## Al2Ru3Nb [No. 123], Ga dopant on an Al site, substitution level 1/8
hybrid DFT (HSE06) results
N(E) within ~0.4 eV of E_F: 0.260 states/eV per atom

## RuMoTi2 [No. 123], neutral Mo-on-Ti antisite defect, 32-atom supercell
DFT (r2SCAN) results
N(E) within ~0.4 eV of E_F: 0.769 states/eV per atom

## Hf2GeSb [P63/mmc], Bi substituting for Ge, 1 in 8
HISS results
N(E) within ~0.4 eV of E_F: 0.362 states/eV per atom

## Al4Ca [No. 139], La dopant on a Ca site, substitution level 1/9
DFT (r2SCAN) results
N(E) within ~0.4 eV of E_F: 0.321 states/eV per atom

## Ir3Ta2Mg2 [No. 166], neutral Ta-on-Mg antisite defect, 28-atom supercell
hybrid DFT (HSE06) results
N(E) within ~0.4 eV of E_F: 0.214 states/eV per atom

## B2 IrAl [Pm-3m], Sc substituting for Ir, 6.25% Sc
hybrid DFT (HSE06) results
N(E) within ~0.4 eV of E_F: 0.288 states/eV per atom

## Al6CuNi3 [No. 156]
DFT-PBEsol results
N(E) within ~0.4 eV of E_F: 0.231 states/eV per atom
Voigt–Reuss–Hill shear modulus: 91.98 GPa
isotropic Young's modulus in the Voigt–Reuss–Hill (VRH) scheme: 225.3 GPa
single-crystal elastic constant C11: 250.8 GPa
single-crystal elastic constant C12: 83.48 GPa
single-crystal elastic constant C13: 67.79 GPa

## GeSi3C [No. 160]
DFT-PBEsol results
remark: doubtful: it relaxed to a cell whose proportions differ from the given one's by over 8%
N(E) within ~0.4 eV of E_F: 0.149 states/eV per atom

## Ta4CrMn [Amm2]
mBEEF results
N(E) within ~0.4 eV of E_F: 0.872 states/eV per atom

## In2ScTe4 [No. 74]
DFT-PBEsol results
N(E) within ~0.4 eV of E_F: 0.400 states/eV per atom

## Ca6RhPt [P-31c], neutral Pt-on-Rh antisite, 32-atom cell
vdW-DF-cx results
N(E) within ~0.4 eV of E_F: 0.526 states/eV per atom

## GaRhV6 [No. 200], Ag dopant on a Rh site, substitution level 1/4
HSEsol results
N(E) within ~0.4 eV of E_F: 0.742 states/eV per atom

## NiMo9Si6 [No. 5], neutral Ni-on-Mo antisite defect (6-fold site), 32-atom supercell
DFT (LDA) results
N(E) within ~0.4 eV of E_F: 0.581 states/eV per atom

## Co2Hf3Ge3 [No. 63]
DFT-PBEsol results
N(E) within ~0.4 eV of E_F: 0.696 states/eV per atom

## Al4Cu2NiRu [No. 38], neutral Ni-on-Ru antisite defect, 32-atom supercell
vdW-DF3-opt2 results
N(E) within ~0.4 eV of E_F: 0.330 states/eV per atom

## CoSe [No. 164]
HISS results
N(E) within ~0.4 eV of E_F: 0.658 states/eV per atom

## AlY2CaO [No. 123]
DFT (LDA) results
N(E) within ~0.4 eV of E_F: 0.406 states/eV per atom
Voigt–Reuss–Hill shear modulus: 60.13 GPa
isotropic Young's modulus in the Voigt–Reuss–Hill (VRH) scheme: 146.2 GPa
single-crystal elastic constant C11: 176.5 GPa
single-crystal elastic constant C12: 52.58 GPa
single-crystal elastic constant C13: 40.58 GPa

## Ta2BaKO6 [No. 225], neutral Ta vacancy, 30-atom supercell
SG4 results
N(E) within ~0.4 eV of E_F: 0.486 states/eV per atom

## Y4ZnC2Bi [No. 187]
r2SCAN+rVV10 results
N(E) within ~0.4 eV of E_F: 0.560 states/eV per atom

## Al5Cu7Ti [No. 5], neutral Cu vacancy (site 3 of 3), 26-atom supercell
DFT (LDA) results
N(E) within ~0.4 eV of E_F: 0.413 states/eV per atom

## 1T-NbS2, Mg dopant on a Nb site, 25% Mg-doped
HSE06+D3(BJ) results
N(E) within ~0.4 eV of E_F: 0.235 states/eV per atom

## Pd20Te7 [R-3], N substituting for Te (12-fold site), 1 in 7
hybrid DFT (HSE06) results
N(E) within ~0.4 eV of E_F: 0.367 states/eV per atom

## Al2Rh2FeMnTi2 [No. 115], neutral Mn vacancy, 32-atom supercell
hybrid DFT (HSE06) results
N(E) within ~0.4 eV of E_F: 0.050 states/eV per atom
electron spin polarization in an energy window around E_F: 5.50 %
total spin magnetic moment of the cell: 5 μB
largest single-site spin moment (m_max): 3.894 μB

## Bi2Pt2HfMg [No. 43], Zr dopant on a Hf site, substitution level 1/4
DFT-PBEsol results
N(E) within ~0.4 eV of E_F: 0.146 states/eV per atom

## Ni3Co8Fe [No. 162]
DFT-PBEsol results
N(E) within ~0.4 eV of E_F: 1.087 states/eV per atom
electron spin polarization in an energy window around E_F: -57.25 %
largest single-site spin moment (m_max): 2.451 μB

## HfSc2N3 [No. 164]
WC results
N(E) within ~0.4 eV of E_F: 0.180 states/eV per atom

## In7Ni3 [No. 229], neutral In vacancy (4-fold site), 40-atom supercell
hybrid DFT (HSE06) results
N(E) within ~0.4 eV of E_F: 0.277 states/eV per atom

## RuNb3 [No. 123], neutral Ru-on-Nb antisite defect (next to 4 Nb and 4 Ru), 32-atom supercell
DFT-PBEsol results
N(E) within ~0.4 eV of E_F: 0.704 states/eV per atom

## AgAuMgSr [No. 160], Hf dopant on a Sr site, substitution level 1/13
DFT-PBEsol results
N(E) within ~0.4 eV of E_F: 0.464 states/eV per atom

## Au5Pd5Mg2 [No. 12]
hybrid DFT (HSE06) results
N(E) within ~0.4 eV of E_F: 0.251 states/eV per atom

## Ga2Ba5Sb [No. 69], neutral Ga vacancy (site 2 of 2), 32-atom supercell
hybrid DFT (HSE06) results
N(E) within ~0.4 eV of E_F: 0.700 states/eV per atom

## Ni3C [No. 182], Cu dopant on a Ni site, substitution level 1/18
DFT (r2SCAN) results
N(E) within ~0.4 eV of E_F: 0.603 states/eV per atom